Simulation summary

We ran r2SCAN+rVV10 on a Ga atom occupying a Ge lattice site (site 2 of 2) in SiGe5N8 in I-4 (20% Ga) and found that its M_tot per cell is 1 Bohr magnetons and its highest spin moment of any atom is 0.125 Bohr magnetons.